First-principles data

Calculations on oxammite (C2H10N2O5) (biaxially strained by +2.4% in the (100) plane) with HSE06+D3 yield a theoretical lowest direct bandgap of 5.146 eV, a strain energy Es of 1.266 meV atom⁻¹ and an average in-plane stress (tensile positive) of 1.424 GPa.
With rev-vdW-DF2, we obtain for Sc2S2Te (Immm) a mean atomic volume of 24.7 Å³ per atom.
Calculations on Fe4CoNi15 (P4/mmm, no. 123) with HISS yield a net spin moment of 1.38 Bohr magnetons per atom.
Calculations on Co12Cu3Pd (P-6m2, no. 187) with DFT-PBEsol yield a unit cell dimension a of 4.960 Å, a unit-cell parameter c of 8.124 Å, a density of 9.635 g/cc and a mean nearest-neighbor separation of 2.426 Å.
Calculations on Ge3SbO4F3 (R3, no. 146) with DFT-HSE06 yield a theoretical E_gap of 3.71 eV.
Calculations on K2PdH3Cl (Amm2, no. 38) with DFT-HSE06 yield a strong-absorption onset (α = 10 μm⁻¹) of 3.750 eV, a R at 589 nm of 7.940 %, a 589 nm refractive index of 1.785, an optical constant k at λ = 589 nm of 0.000 and an optical constant k at λ = 193 nm of 0.754.
When WO3 (P21/c) is measured, the electron mass is 0.9 m_e (298 K, approximate value). With DFT-HSE06, we obtain for monoclinic WO3 (P21/c) a CBM effective mass of 0.44 m0.
Calculations on Cu3AgGa2Al2Te8 (C2, no. 5) with DFT-HSE06 yield a unit cell dimension a of 8.565 Å, a lattice constant b of 12.41 Å, a unit-cell parameter c of 8.569 Å, a density of 5.518 g/cc, a mean nearest-neighbor separation of 2.615 Å and a conventional unit-cell parameter β of 90.00 degrees.
With MS2, we obtain for ZnAl2GeO6 (P-6m2, no. 187) a theoretical E_gap of 0.00 eV.
With mBEEF, we obtain for Rb2NaFeBr6 (Fm-3m, no. 225) (remark: not the ground state) a ΔHf of -1.50 eV atom⁻¹.
Calculations on Ba2TaO4 (I4/mmm) (+1.6% uniaxial strain along [001], other dimensions held) with DFT-HSE06 yield an electronic DOS in a window of about ±0.2 eV centered on the Fermi energy of 0.262 states/eV per atom, a strain energy Es of 2.382 meV atom⁻¹ and a uniaxial stress (tension positive) of 2.960 GPa.
Calculations on K2PbMnV2O8 (P-3m1, no. 164) with LAK yield a net spin moment of 0.36 Bohr magnetons per atom.
With DFT-PBEsol, we obtain for CoNi5 (P-62m, no. 189) (biaxially strained by -2% in the (0001) plane) an electronic DOS in a window of about ±0.2 eV centered on the Fermi energy of 1.419 states/eV per atom, a spin polarisation near the Fermi level of -78.84 %, a maximum site-projected spin moment of 1.743 μB, a strain energy Es of 12.72 meV atom⁻¹ and an average in-plane stress (tensile positive) of -10.12 GPa.
With DFT-PBEsol, we obtain for Co2PtCu8 (C2/m, no. 12) a mean atomic volume of 11.6 Å³ per atom.
Calculations on W2MoS4Te2 (Cm) (+2% uniaxial strain along [010], other dimensions held) with r2SCAN+D3(BJ) yield a hole conductivity effective mass (directional harmonic mean) of 0.798 m0, a strain energy Es of 4.720 meV atom⁻¹ and a uniaxial stress (tension positive) of 3.754 GPa.
With DFT-HSE06, we obtain for Y3Cu4Ge4 (Immm, no. 71) (-1.5% uniaxial deformation along [001]) (remark: doubtful: the average over energy may be far from the value at the Fermi level itself, and can even change the other way) an electronic DOS in a window of about ±0.4 eV centered on the Fermi energy of 0.182 states/eV per atom.
Calculations on CsKMg2BiSb (Aem2, no. 39) with PET-MAD-S 1.6 (machine-learned potential) yield a mean atomic volume of 35.5 Å³ per atom.
Calculations on MgSnBr6 (P312, no. 149) with PET-MAD-S 1.6 (machine-learned potential) (remark: without LO-TO splitting) yield a highest phonon wavenumber at q = 0 (without LO–TO splitting) of 213 1/cm.
Calculations on IrCo3 (Imm2, no. 44) (biaxially strained by +1.6% in the (001) plane) with AM05 yield an electronic DOS in a window of about ±0.2 eV centered on the Fermi energy of 1.084 states/eV per atom, a ⟨vF⟩ of 2.791 10⁵ m/s, a spin polarisation near the Fermi level of -25.17 % and a maximum site-projected spin moment of 1.684 μB.
Calculations on LaCoSiP (P4/nmm, no. 129) with PBEsol+DMFT yield a largest persistent d-electron local moment in the paramagnet of 0.276 μB, a largest unscreened (instantaneous) d-shell local moment of 1.380 μB and a quasiparticle mass renormalization of 1.369.
With DFT-r2SCAN, we obtain for Mn3Si2Te6 (P-31c, no. 163) (remark: not the ground state) a net spin moment of 1.36 Bohr magnetons per atom.
With r2SCAN-L, we obtain for BAl2P2As (P3m1) a CBM effective mass of 0.18 m0.
With DFT-PBEsol, we obtain for Pb2SnTiO6 (Fm-3m) (+2.25% biaxial strain in the (001) plane) a CBM effective mass of 0.26 m0.
With rVV10, we obtain for CoIr2In3 (P-3m1, no. 164) a net spin moment of 0.17 Bohr magnetons per atom.